Computed values

Task: estimate the HSE12 result for MnMgF6 (space group Fm-3m, #225) (spins up-up-down-down).
Answer: net magnetic moment 0.00 μB/atom

Task: estimate the PBEsol result for NiPdMn2Sb2 (space group R3m, #160) (-1% biaxial strain in the (0001) plane).
Answer: net magnetic moment 1.33 μB/atom

Task: estimate the PBEsol result for NiCo4Rh3 (space group Pm, #6) (+6.75% shear strain between [100] and [010]).
Answer: net magnetic moment 1.06 μB/atom

Q: What does AM05 give for Mo4Cr3WMn4Mg4 (space group P-43m) (remark: doubtful)?
A: The net magnetic moment is 0.73 μB/atom.

Task: estimate the PBEsol result for CdCrO2 (space group R-3m, #166).
Answer: net magnetic moment 0.62 μB/atom

Task: estimate the LDA result for FeS (space group P-6m2, #187) (at 6 GPa) (remark: not the ground state).
Answer: net magnetic moment 0.81 μB/atom

Task: estimate the PBEsol result for TiFeCo4 (space group F-43m) (remark: doubtful).
Answer: net magnetic moment 1.22 μB/atom

Q: What does LDA give for IrRhCoCu (space group P3m1) (spins parallel)?
A: The net magnetic moment is 0.63 μB/atom.

Q: What does PBEsol+SOC give for InAg2Ce (space group P42/mmc, #131)?
A: The net magnetic moment is 0.26 μB/atom.

Q: What does SCAN give for Mn2C (space group Pnnm, #58) (+1.6% uniaxial strain along [010])?
A: The net magnetic moment is 1.74 μB/atom.

Task: estimate the BEEF-vdW result for CuCo4Ta (space group F-43m, #216) (+4.5% biaxial strain in the (001) plane).
Answer: net magnetic moment 0.60 μB/atom

Task: estimate the r²SCAN result for MnFeCo20Ni2 (space group Amm2).
Answer: net magnetic moment 1.79 μB/atom

Q: What does r2SCAN+rVV10 give for MoCs2I3Br3 (space group P-3m1, #164)?
A: The net magnetic moment is 0.22 μB/atom.

Task: estimate the MS-B86bl result for β-USi2 (+1% biaxial strain in the (10-10) plane).
Answer: net magnetic moment 0.60 μB/atom

Q: What does optPBE-vdW give for LaRuSbO6 (space group P312)?
A: The net magnetic moment is 0.22 μB/atom.

When unstrained MnGaGe (Cu2Sb type, P4/nmm) is measured, the saturation moment per atom is 0.553 μB.
Q: What does r²SCAN give for MnGaGe (space group P4/nmm) (+2% biaxial strain in the (001) plane)?
A: The net magnetic moment is 0.91 μB/atom.

Q: What does LDA give for Ni2PdCo3Fe2 (space group Cmmm, #65)?
A: The net magnetic moment is 1.43 μB/atom.

Q: What does LDA give for MnSrSeO6 (space group P312, #149)?
A: The net magnetic moment is 0.33 μB/atom.

Task: estimate the PBEsol result for Ni3CoPt4Mn (space group Imm2, #44).
Answer: net magnetic moment 0.89 μB/atom

Q: What does TM give for RuYSr2O6 (space group C2/m, #12)?
A: The net magnetic moment is 0.30 μB/atom.

Task: estimate the AM05 result for CoFeRu4Sc6 (space group P4/mmm, #123) (+3% uniaxial strain along [100]).
Answer: net magnetic moment 0.13 μB/atom

Q: What does rMS-RPBEl give for GaCo4Mg3 (space group P4/mmm, #123) (remark: doubtful: it relaxed to a cell whose proportions differ from the given one's by over 8%)?
A: The net magnetic moment is 0.34 μB/atom.

Task: estimate the SOGGA result for Al6Co5Pt (space group Cmmm, #65).
Answer: net magnetic moment 0.12 μB/atom

Task: estimate the MS-PBEl result for AmCl3 (space group P63/m).
Answer: net magnetic moment 1.50 μB/atom

Q: What does PBEsol+SOC give for Li5RuO4 (space group C2/m)?
A: The net magnetic moment is 0.30 μB/atom.

Q: What does HSE06 give for rock-salt NpTe?
A: The net magnetic moment is 2.26 μB/atom.

Q: What does LDA give for Pt3Mo (space group Pm-3m, #221) (+0.75% biaxial strain in the (001) plane)?
A: The net magnetic moment is 0.01 μB/atom.

Task: estimate the r2SCAN+rVV10 result for ZrV4S10 (space group P-3m1, #164) (-3% biaxial strain in the (0001) plane).
Answer: net magnetic moment 0.26 μB/atom

In experiments on unstrained MnSi (P213), the saturation moment per atom is 0.2 μB (magnetization measurement).
Task: estimate the EV93 result for B20 MnSi (space group P213) (+1% uniaxial strain along [001]).
Answer: net magnetic moment 0.50 μB/atom

Q: What does LDA give for IrAg2PbF8 (space group P2/m, #10) (remark: doubtful: the smearing may have much effect on the result)?
A: The net magnetic moment is 0.00 μB/atom.

Task: estimate the r²SCAN result for In2Co2Ir2ZrHf (space group P-4m2, #115) (-2.4% biaxial strain in the (001) plane, other dimensions held).
Answer: net magnetic moment 0.26 μB/atom

Task: estimate the PBEsol result for ErAgIn (space group P-62m).
Answer: net magnetic moment 0.86 μB/atom